Simulation summary

## HfTiCu (I4mm)
r2SCAN results
states at the Fermi level per eV per atom of its element (Hf 5d): 0.41
states at the Fermi level per eV per atom of its element (Ti 3d): 0.43
states at the Fermi level per eV per atom of its element (Cu 3d): 0.058

## HfNi5Pt6 (Cmmm)
r2SCAN results
states at the Fermi level per eV per atom of its element (Hf 5d): 0.22
states at the Fermi level per eV per atom of its element (Ni 3d): 1.24
states at the Fermi level per eV per atom of its element (Pt 5d): 0.48

## Sr2Ir4ZnGe3 (P-4m2)
r2SCAN results
states at the Fermi level per eV per atom of its element (Sr 4d): 0.27
states at the Fermi level per eV per atom of its element (Ir 5d): 0.36
states at the Fermi level per eV per atom of its element (Zn 3d): 0.013
states at the Fermi level per eV per atom of its element (Ge 4s): 0.054
states at the Fermi level per eV per atom of its element (Ge 4p): 0.26

## La4TaN5 (I4)
r2SCAN results
states at the Fermi level per eV per atom of its element (La 5d): 0.57
states at the Fermi level per eV per atom of its element (La 4f): 0.078
states at the Fermi level per eV per atom of its element (Ta 5d): 0.17
states at the Fermi level per eV per atom of its element (N 2p): 0.056

## Mo6SbS8 (R-3)
r2SCAN results
states at the Fermi level per eV per atom of its element (Mo 4d): 0.78
states at the Fermi level per eV per atom of its element (Sb 5s): 0.014
states at the Fermi level per eV per atom of its element (Sb 5p): 0.21
states at the Fermi level per eV per atom of its element (S 3p): 0.20

## Nb3W5 (Im-3m)
r2SCAN results
states at the Fermi level per eV per atom of its element (Nb 4d): 0.32
states at the Fermi level per eV per atom of its element (W 5d): 0.36

## MgW2Rh9 (P4/mmm)
r2SCAN results
states at the Fermi level per eV per atom of its element (W 5d): 0.45
states at the Fermi level per eV per atom of its element (Rh 4d): 0.60

## Ca2LaZn4 (Immm)
r2SCAN results
states at the Fermi level per eV per atom of its element (Ca 3d): 0.66
states at the Fermi level per eV per atom of its element (La 5d): 1.44
states at the Fermi level per eV per atom of its element (La 4f): 0.14
states at the Fermi level per eV per atom of its element (Zn 3d): 0.007

## Nb5GaGe2 (I4/mcm)
r2SCAN results
states at the Fermi level per eV per atom of its element (Nb 4d): 0.85
states at the Fermi level per eV per atom of its element (Ga 4s): 0.014
states at the Fermi level per eV per atom of its element (Ga 4p): 0.14
states at the Fermi level per eV per atom of its element (Ge 4s): 0.017
states at the Fermi level per eV per atom of its element (Ge 4p): 0.11

## HfTaZn4 (F-43m)
r2SCAN results
states at the Fermi level per eV per atom of its element (Hf 5d): 0.85
states at the Fermi level per eV per atom of its element (Ta 5d): 1.33
states at the Fermi level per eV per atom of its element (Zn 3d): 0.016

## AgGaSn (Imm2)
r2SCAN results
states at the Fermi level per eV per atom of its element (Ag 4d): 0.058
states at the Fermi level per eV per atom of its element (Ga 4s): 0.065
states at the Fermi level per eV per atom of its element (Ga 4p): 0.24
states at the Fermi level per eV per atom of its element (Sn 5s): 0.055
states at the Fermi level per eV per atom of its element (Sn 5p): 0.34

## Zr12Zn3In (P4/mmm)
r2SCAN results
states at the Fermi level per eV per atom of its element (Zr 4d): 0.94
states at the Fermi level per eV per atom of its element (Zn 3d): 0.016
states at the Fermi level per eV per atom of its element (In 5s): 0.008
states at the Fermi level per eV per atom of its element (In 5p): 0.14

## EuCu (Pm-3m)
r2SCAN results
states at the Fermi level per eV per atom of its element (Eu 5d): 0.91
states at the Fermi level per eV per atom of its element (Eu 4f): 0.70
states at the Fermi level per eV per atom of its element (Cu 3d): 0.074

## Ag7In2Ga2 (C2/m)
r2SCAN results
states at the Fermi level per eV per atom of its element (Ag 4d): 0.045
states at the Fermi level per eV per atom of its element (In 5s): 0.12
states at the Fermi level per eV per atom of its element (In 5p): 0.35
states at the Fermi level per eV per atom of its element (Ga 4s): 0.099
states at the Fermi level per eV per atom of its element (Ga 4p): 0.38

## NiRh3Al4 (P4/mmm)
r2SCAN results
states at the Fermi level per eV per atom of its element (Ni 3d): 0.69
states at the Fermi level per eV per atom of its element (Rh 4d): 0.44
states at the Fermi level per eV per atom of its element (Al 3p): 0.20

## Ca4Cu3Sb8 (P-4m2)
r2SCAN+rVV10 results
states at the Fermi level per eV per atom of its element (Ca 3d): 0.33
states at the Fermi level per eV per atom of its element (Cu 3d): 0.17
states at the Fermi level per eV per atom of its element (Sb 5s): 0.025
states at the Fermi level per eV per atom of its element (Sb 5p): 0.60

## LaNiC2 (Cc)
r2SCAN results
states at the Fermi level per eV per atom of its element (La 5d): 0.60
states at the Fermi level per eV per atom of its element (La 4f): 0.076
states at the Fermi level per eV per atom of its element (Ni 3d): 0.48
states at the Fermi level per eV per atom of its element (C 2p): 0.16

## W5Mo6Cr (Immm)
r2SCAN results
states at the Fermi level per eV per atom of its element (W 5d): 0.34
states at the Fermi level per eV per atom of its element (Mo 4d): 0.52
states at the Fermi level per eV per atom of its element (Cr 3d): 0.66

## Sr2Pd6InSi (C2/m)
r2SCAN results
states at the Fermi level per eV per atom of its element (Sr 4d): 0.18
states at the Fermi level per eV per atom of its element (Pd 4d): 0.16
states at the Fermi level per eV per atom of its element (In 5s): 0.038
states at the Fermi level per eV per atom of its element (In 5p): 0.44
states at the Fermi level per eV per atom of its element (Si 3p): 0.46

## Sc2Pt2GaGe3 (Cm)
r2SCAN results
states at the Fermi level per eV per atom of its element (Sc 3d): 0.36
states at the Fermi level per eV per atom of its element (Pt 5d): 0.12
states at the Fermi level per eV per atom of its element (Ga 4s): 0.040
states at the Fermi level per eV per atom of its element (Ga 4p): 0.18
states at the Fermi level per eV per atom of its element (Ge 4s): 0.018
states at the Fermi level per eV per atom of its element (Ge 4p): 0.14

## TiMnCoRh (F-43m)
r2SCAN results
states at the Fermi level per eV per atom of its element (Ti 3d): 0.52
states at the Fermi level per eV per atom of its element (Mn 3d): 0.17
states at the Fermi level per eV per atom of its element (Co 3d): 0.16
states at the Fermi level per eV per atom of its element (Rh 4d): 0.19

## Y3Ni2B2N3 (I4/mmm)
r2SCAN results
states at the Fermi level per eV per atom of its element (Y 4d): 0.27
states at the Fermi level per eV per atom of its element (Ni 3d): 0.41
states at the Fermi level per eV per atom of its element (B 2p): 0.24
states at the Fermi level per eV per atom of its element (N 2p): 0.075

## Ca2Pd4Zn5 (Fmmm)
r2SCAN results
states at the Fermi level per eV per atom of its element (Ca 3d): 0.35
states at the Fermi level per eV per atom of its element (Pd 4d): 0.11
states at the Fermi level per eV per atom of its element (Zn 3d): 0.008

## L11 AgSbTe2
r2SCAN+rVV10 results
states at the Fermi level per eV per atom of its element (Ag 4d): 0.062
states at the Fermi level per eV per atom of its element (Sb 5s): 0.084
states at the Fermi level per eV per atom of its element (Sb 5p): 0.17
states at the Fermi level per eV per atom of its element (Te 5s): 0.010
states at the Fermi level per eV per atom of its element (Te 5p): 0.26